First-principles data

Calculations on SrEu3Mg4 in P4/mmm with DFT (PBEsol) yield a ρ of 4.184 g/cm^3, a mean NN distance of 3.439 Å, a length of lattice vector a of 5.643 Å, a length of lattice vector c of 7.985 Å and an average distance from the Eu site to its 8 nearest neighbors of 3.445 Å.

Calculations on Cd3Sn2SSe4 in R3m with r2SCAN meta-GGA yield a ρ of 4.938 g/cm^3, a mean NN distance of 2.688 Å, a length of lattice vector a of 4.258 Å, a length of lattice vector c of 59.26 Å and an average distance from the Sn site to its 4 nearest neighbors of 2.925 Å.